Calculated properties

| Compound | Space group | Functional | Result |
|---|---|---|---|
| ScAlO3 | R-3 | LDA | calculated smallest direct gap 4.607 eV |
| Ca2Mg2AsS2Cl | Imm2 | r²SCAN | density 2.882 g/cm³; mean distance to the nearest neighbour 2.671 Å; lattice constant a 5.479 Å; lattice constant b 5.689 Å; lattice constant c 11.21 Å; mean distance from the S site to its 6 nearest neighbours 2.799 Å |